DFT results

α-Al₂O₃, hafnium replacing aluminum complexed with zirconium replacing aluminum, charge -1, spin 1/2, about C1 symmetry, nucleus: Hf with 6 O at 2.06 to 2.21 Å, part of the defect, 2.56 Å from the atom with the most spin by r2SCAN on HSE06 geometries (remark: hardly checked against measurements for such a metal; the orbital term is left out, and may be large; the isotropic part lacks core polarization) → A_iso(¹⁷⁷Hf) 11.5 MHz, ¹⁷⁷Hf anisotropic hyperfine parameter b (A∥ = a + 2b) -6.50 MHz
HfZrO4 (space group Pc), W on Hf's site next to interstitial O, polar orthorhombic phase, Hf and Zr in alternate (001) planes, charge -2, spin 1, about C1 symmetry, nucleus: W with 7 O at 1.98 to 2.28 Å, part of the defect and with the most spin by HSE → atomic spin population (Voronoi partitioning) 1.534 electrons, local s-channel spin population (PAW-sphere projection) 0.087 electrons, p-projected spin magnetization within the atom's PAW sphere 0.005 electrons, atomic d spin population ρd (PAW sphere) 1.452 electrons, f-orbital spin population in the atom's PAW sphere 0.001 electrons
In₂O₃ in the amorphous state, O atom (bonded to 4 In at 2.09 to 2.27 Å) (the higher in coupling of 2 such), pristine structure from quench run 7 by r²SCAN (remark: such values missed their lab check; a learned potential made the glass) → C_Q(¹⁷O) 4.29 MHz, electric-field-gradient (EFG) asymmetry η 0.44
unsupported 6-cation-layer (010) slab cleaved from ferroelectric o-ZrO₂ (Pca21), c-axis polarization, substitution of 2 Cl for one O on both sides of the slab (1 per side, cell area 27 Å²) by PBEsol on r2SCAN+rVV10 geometries (remark: not checked against measurements; the bare film is only metastable) → reaction energy ΔEr of the pristine film with HCl, releasing H₂O, per O replaced by 2 Cl (negative if favourable) -1.417 eV
hexagonal BN, magnesium replacing boron complexed with a hydrogen interstitial, defect charge 0, lattice constants taken from experiment by r²SCAN (remark: such values missed their lab check) → initial-state N 1s core-level binding energy shift relative to the pristine crystal for an atom 1.4 Å from the defect center 0.34 eV, initial-state N 1s core-level shift (CLS) in binding energy vs. pristine bulk, mean over 2 atoms 1.7 Å from the defect centre -2.15 eV, initial-state N 1s core-level binding energy shift relative to the pristine crystal for an atom 3.2 Å from the defect center 1.21 eV, initial-state N 1s core-level binding energy shift relative to the pristine crystal for an atom 3.5 Å from the defect center 0.04 eV
hydroxylated wurtzite ZnO(101̄0) bearing terminal OH, bridging OH and H₂O at 3.0, 3.0 and 3.0 per nm² respectively, C atom (in C5HF6O2; bonded to 3 F and C; one of 2 alike) of reacted hexafluoroacetylacetone (enol) (split into C5HF6O2 (on Zn) and H (on O)), 0.75 nm⁻² coverage by r2SCAN+rVV10 (remark: other products may be lower) → shortest C–F bond length 1.34 Å, maximum C–F bond length 1.35 Å, r(C-C) 1.54 Å, height relative to the topmost heavy atom of the surface before adsorption 2.3 Å
unmodified tantalum (110), ordered monolayer of the phosphonic acid C6H2F5O3P (R-PO(OH)2 → RPO3H* + ½ H2, R = pentafluorophenyl) by rev-vdW-DF2 (remark: this kind of calculation missed its lab check) → energetically most favorable coverage on a per-molecule basis (out of 3.26, 3.72 and 4.35) 3.26 molecules/nm²
Si (space group Fd3̄m), tungsten replacing silicon at the Shockley partial of 90° character, Burgers vector 1/6⟨112⟩, line along ⟨110⟩, glide plane (111), core structure: glide set, with the single-period reconstruction, one defect per 15.4 Å of line by dielectric-dependent r2SCAN hybrid on r2SCAN geometries (remark: the same calculation in r2SCAN missed its lab check; the clean core has a lower form, which was corrected for) → defect–dislocation interaction energy at defect charge q = 0, with attraction counted as positive 1.14 eV
bare α-quartz SiO2(0001), closed by siloxane bridges, etch step (*O)3SiF + HF(g) + HF(g) → (*O)2SiF2 + *OH + HF(g) (HF breaking the Si-O back bond, with a second HF as the proton's relay; once the site has reacted with 1 HF), 1.44 nm² cell by rev-vdW-DF2//r2SCAN+rVV10 (remark: r2SCAN+rVV10 missed its lab check on barriers) → activation energy from the adsorbed state 0.73 eV, transition state energy ETS referenced to the free reactants 0.05 eV, ΔE‡_rev (adsorbed products → TS) 0.18 eV
substitutional Pd at the Mo site 1.7 Å below the Si-terminated (101̄1) surface of hexagonal MoSi₂ by r2SCAN+rVV10 on rescaled rev-vdW-DF2 geometries (remark: the same calculation in rev-vdW-DF2 missed its lab check on pure metals) → substitution energy of Pd for Mo relative to bulk Pd and bulk Mo 0.78 eV, E_seg (vs. equivalent site 4.6 Å deep, negative when this site is preferred) -0.75 eV
BaF₂ (111), ligand transfer F* + AlCl(CH3)2 → CH3* + AlFCl(CH3), which hands CH3 to a top Ba atom (originally bonded to 7 F), 1.48 nm² supercell by r2SCAN+rVV10 → qTS(F) of the reacting atom (Bader) -0.90 e, qTS(Al) of the reacting atom (Bader) 2.44 e, qTS(C) of the reacting atom (Bader) -0.46 e
hydroxylated rutile-phase SnO₂(110) with 4.7 on-top OH and 4.7 bridging OH per square nanometre, surface Sn atom (bonded to 6 O, and to Zn of the adsorbate; 2.1 Å below the adsorbate-free surface's top heavy atom) beside the adsorbed product of the step O-H* + O-ZnEt* → (O)2Zn* + C2H6 (earlier: ZnEt2 binds at O-H and loses Et as C2H6), 0.78 nm⁻² coverage by r2SCAN on r2SCAN+rVV10 geometries (remark: the product may have lower forms) → Bader effective charge of tin in the ground state 2.53 e, Bader charge on Sn in the core-hole state, including the charge of the hole 2.85 e
polar orthorhombic (Pca21) HfO₂ with La on 12.5% of the cation sites and Mo on 6.25% of the cation sites, zero external stress, one Hf₂₆La₄Mo₂O₆₄ SQS supercell, one domain, index 1 for the long axis and 3 for the polar axis, pointing along P relative to fluorite by r²SCAN (remark: not checked against measurements) → elastic tensor component C11 226 GPa, elastic tensor component C22 334 GPa, elastic tensor component C33 334 GPa, elastic tensor component C23 120 GPa, elastic tensor component C13 70 GPa, elastic tensor component C12 100 GPa
bare (100) facet of MgO, reaction MgCl2* + THF(g) → MgCl2(THF)* at a top Mg atom (originally bonded to 5 O), 1.41 nm² supercell by ωB97M-V//r2SCAN+rVV10 (remark: not checked against measurements; a state may be metastable) → ligand-uptake reaction energy -1.23 eV
La/Sc co-substituted Sr₅Ti₄O₁₃ (Ruddlesden-Popper phase, 2 La replacing Sr and 2 Sc replacing Ti in 2 f.u.), lowest-energy ordering found, stress-free, space group P1̄, RP reference cell with a ≤ b by r2SCAN+rVV10 (remark: not checked against measurements) → unit-cell edge length a 3.914 Å, b-axis length 3.919 Å, c 36.340 Å, V/f.u. 278.68 Å3, mean bridging-anion bond angle between neighbouring octahedra 167.5 °, greatest deviation of any interaxial angle from 90° 0.2 °
non-crystalline In-Ga oxide of metal composition In:Ga = 3:1, O atom (bonded to 4 In at 2.06 to 2.24 Å), pristine structure from quench run 7 by r²SCAN (remark: such values missed their lab check; a learned potential made the glass) → C_Q(¹⁷O) -2.10 MHz, electric-field-gradient (EFG) asymmetry η 0.53